First-principles data

| Compound | Symmetry | Case | Method | Volume per atom [Å³ per atom] |
|---|---|---|---|---|
| MgCd2ZnO4 | Imma | - | PBEsol | 11.2 |
| Cu2VS4 | P-42m | ε_biax = +1.6% in the (001) plane | rVV10 | 21.4 |
| Li2CuRh3S6 | R-3 | - | HSE06 | 15.4 |
| BeZn2Se3 | P3m1 | at 1 GPa | PBEsol+U+D3(BJ)-ATM | 19.9 |
| ordered Si0.5Sn0.5 | P-6m2 | pressurized to 2 GPa | PET-OMAD-S (machine-learned potential) | 26.0 |
| Zr4TiGa | P4/mmm | - | r²SCAN+SOC | 20.9 |
| zirconium disulfide (ZrS2) | P63mc | - | r²SCAN+D3(BJ) | 23.0 |
| Hf3Pt2SSe9 | P3m1 | uniaxial [1-100] strain of -1% | rVV10 | 24.1 |